1. ordered Ga0.5Al0.5P in P-4m2, V_Ga^{×} defect, 32-atom simulation cell: AM05 (remark: doubtful: the moment doesn't fit the electron count, so bands are partly filled on this k-mesh) total magnetization of the cell 1.877 Bohr magnetons, maximum atom-resolved spin moment 0.323 Bohr magnetons
2. Bi2YO4Br in P4/mmm, S_Br defect, 1 in every 4 substituted: r2SCAN total magnetization of the cell 1 Bohr magnetons, maximum atom-resolved spin moment 0.658 Bohr magnetons
3. ordered MgSn0.5Si0.5O3 in R3, B_Si defect, 1 in every 4 substituted: PBE total magnetization of the cell 1 Bohr magnetons, maximum atom-resolved spin moment 0.206 Bohr magnetons
4. MoO3-II in P21/m, Nb substituting for Mo, 1 in 8: rev-vdW-DF2 total magnetization of the cell 1 Bohr magnetons, maximum atom-resolved spin moment 0.427 Bohr magnetons
5. Pb3Se2Te in P-3m1, Ga_Pb defect (next to 3 Se and 3 Te), -1.5% biaxial strain in the (0001) plane (cubic {111}), 16.7% Ga substitution: PBE0 (remark: doubtful) total magnetization of the cell 0.250 Bohr magnetons, maximum atom-resolved spin moment 0.058 Bohr magnetons
6. beta-trisilicon tetranitride, V_N^{×} defect (site 1 of 2), 28-atom simulation cell: PBE (remark: doubtful) total magnetization of the cell 0.438 Bohr magnetons, maximum atom-resolved spin moment 0.062 Bohr magnetons
7. Ba2LaTaO6 in R-3, Sn substituting for Ta, 1 in 4: WC total magnetization of the cell 0.985 Bohr magnetons, maximum atom-resolved spin moment 0.096 Bohr magnetons
8. rutile titanium(IV) oxide, Nb_Ti defect, 1 in every 8 substituted: r2SCAN (remark: doubtful) total magnetization of the cell 0.401 Bohr magnetons, maximum atom-resolved spin moment 0.067 Bohr magnetons
9. ordered Cs0.25K0.75Cl in Pm-3m, V_Cl^{×} defect (next to 6 K), 32-atom simulation cell: PBE+D3 total magnetization of the cell 0.998 Bohr magnetons, maximum atom-resolved spin moment 0.008 Bohr magnetons
10. TaNbAsP in Cm, neutral As-on-Nb antisite (next to 2 As and 4 P), 36-atom cell: PBE (remark: doubtful: the moment doesn't fit the electron count, so bands are partly filled on this k-mesh) total magnetization of the cell 0.556 Bohr magnetons, maximum atom-resolved spin moment 0.166 Bohr magnetons
11. RuGe in Pm-3m, Pt_Ru defect, 1 in every 16 substituted: r2SCAN (remark: doubtful) total magnetization of the cell 0.222 Bohr magnetons, maximum atom-resolved spin moment 0.111 Bohr magnetons
12. ordered Rb0.5Na0.5HO in Pm, V_H^{×} defect (site 2 of 2), 48-atom simulation cell: PBE total magnetization of the cell 1 Bohr magnetons, maximum atom-resolved spin moment 0.703 Bohr magnetons